With DFT-PBEsol, we obtain for monoclinic GeO<sub>4</sub>Si [C2] (remark: doubtful) an orientationally averaged effective hole mass (harmonic average) of 3.507 m₀. Calculations on triclinic C<sub>4</sub>H<sub>4</sub>Cl<sub>2</sub> [P-1] (under 1.5 GPa) with rVV10 (remark: doubtful) yield an orientationally averaged effective hole mass (harmonic average) of 2.847 m₀. Calculations on ZrMoWO8 [Cm] (at 3 GPa) with revTPSS yield an orientationally averaged effective hole mass (harmonic average) of 1.838 m₀. With optB88-vdW, we obtain for tetragonal AsIn<sub>2</sub>LiS<sub>2</sub> [I-4m2] an orientationally averaged effective hole mass (harmonic average) of 0.238 m₀.